First-principles data

Crystal & System & Theory & Remark & Reaction energy ΔE for V_O (charge 0) + ½Cl2 → filled site (charge +1) with EF at the conduction band minimum (negative if favourable) [eV] & Reaction energy ΔE for V_O (charge +2) + ½Cl2 → filled site (charge +1) with EF at the conduction band minimum (negative if favourable) [eV] \\
\hline
Cl occupying the oxygen site in a-InGaZnO4 cooled from the melt at 3 K/ps & at an O site originally bonded to Ga at 1.88 Å, Zn at 2.02 Å, Zn at 2.10 Å, In at 2.29 Å & r2SCAN & a learned potential made the glass; not checked against measurements; one site in one model; includes a lasting rearrangement of the glass & -2.60 & -1.90 \\